First-principles data

Formula & System & Theory & Remark & CBM depth below vacuum [eV] \\
\hline
InGaSe2 & sheet, two layers, parallel, Se over Ga & r2SCAN+D3(BJ) & doubtful & 4.1 \\
HfSSe & 2D sheet & rev-vdW-DF2 & doubtful & 5.1 \\
Ga$_{2}$Mg$_{2}$S$_{5}$ & 2D sheet, two layers, parallel, S over Ga & r2SCAN+D4 & - & 3.8 \\
Te$_{2}$Se & 2D sheet, two layers, parallel, Te over Se & HSE12s & doubtful & 5.3 \\
SrH$_{2}$S$_{2}$ & 2D sheet, two layers, turned 180°, H over S & HSE12s & - & 1.1 \\
PbAt$_{2}$ & 2D sheet, two layers, parallel, At over Pb & PBEsol+SOC & - & 4.3 \\
scandium(III) selenide (Sc$_{2}$Se$_{3}$) & 2D sheet, two layers, parallel, Se over a deeper Se & DFT (LDA) & - & 5.1 \\
germanium phosphide (GeP) & 2D sheet, two layers, parallel, P over a deeper P & HSE06+D3 & - & 4.2 \\
ordered GeSe$_{0.5}$Te$_{0.5}$ & 2D sheet & DFT (LDA) & doubtful & 3.8 \\
CaMgSbI & sheet, two layers, parallel, I over Ca & rVV10 & - & 3.8 \\
gallium(II) selenide (GaSe) & 2D sheet, two layers, turned 180°, Se over Se & rev-vdW-DF2 & - & 4.4 \\
BSe & sheet, two layers, turned 180°, Se over a hollow & MS-B86bl & - & 2.7 \\